Ca4H3F5 in P-43m by DFT (PBEsol) -> longitudinal wave velocity of the polycrystalline aggregate 6.716 km s⁻¹, polycrystalline transverse sound velocity 3.791 km s⁻¹, elastic Debye temperature θD 531.5 K
SnGeSiN4 in Imma by DFT (PBEsol) -> longitudinal wave velocity of the polycrystalline aggregate 8.461 km s⁻¹, polycrystalline transverse sound velocity 5.080 km s⁻¹, elastic Debye temperature θD 765.9 K
cubic mercury telluride in F-43m, at 1 GPa by DFT (PBEsol) -> longitudinal wave velocity of the polycrystalline aggregate 2.853 km s⁻¹, polycrystalline transverse sound velocity 1.314 km s⁻¹, elastic Debye temperature θD 136.3 K [experiment: HgTe (F-43m) at ambient pressure: longitudinal speed of sound 2.76 km/s (298 K); HgTe (sphalerite, F-43m) at ambient pressure: Debye temperature 142 K (0 K)]
MgY2Ag in Fm-3m by PET-OMat-S (machine-learned potential) -> longitudinal wave velocity of the polycrystalline aggregate 3.994 km s⁻¹, polycrystalline transverse sound velocity 2.108 km s⁻¹, elastic Debye temperature θD 237.8 K
Al3Ga2NPAs3 in Cm by GFN1-xTB (tight binding) -> longitudinal wave velocity of the polycrystalline aggregate 5.202 km s⁻¹, polycrystalline transverse sound velocity 2.841 km s⁻¹, elastic Debye temperature θD 347.9 K
LiVCoAl in F-43m by PET-OMat-S (machine-learned potential) -> longitudinal wave velocity of the polycrystalline aggregate 6.949 km s⁻¹, polycrystalline transverse sound velocity 4.032 km s⁻¹, elastic Debye temperature θD 581.8 K
Cd4Te3O in P-43m by DFT (PBEsol) -> longitudinal wave velocity of the polycrystalline aggregate 3.220 km s⁻¹, polycrystalline transverse sound velocity 1.260 km s⁻¹, elastic Debye temperature θD 139.1 K
antiperovskite Y3AlC by DFT (PBEsol) -> longitudinal wave velocity of the polycrystalline aggregate 6.169 km s⁻¹, polycrystalline transverse sound velocity 3.826 km s⁻¹, elastic Debye temperature θD 443.9 K
Hf2PdPt3Au2 in C222 by DFT (PBEsol) -> longitudinal wave velocity of the polycrystalline aggregate 4.349 km s⁻¹, polycrystalline transverse sound velocity 2.265 km s⁻¹, elastic Debye temperature θD 297.5 K
V6PtSi in Pm-3 by PET-OMAD-S (machine-learned potential) -> longitudinal wave velocity of the polycrystalline aggregate 6.261 km s⁻¹, polycrystalline transverse sound velocity 3.367 km s⁻¹, elastic Debye temperature θD 476.4 K
V3CrMo in Cmcm by DFT (PBEsol) -> longitudinal wave velocity of the polycrystalline aggregate 6.160 km s⁻¹, polycrystalline transverse sound velocity 2.505 km s⁻¹, elastic Debye temperature θD 359.4 K
Sn5GeSi3C in Cm by PET-MAD-S 1.6 (machine-learned potential) -> longitudinal wave velocity of the polycrystalline aggregate 4.696 km s⁻¹, polycrystalline transverse sound velocity 2.641 km s⁻¹, elastic Debye temperature θD 299.8 K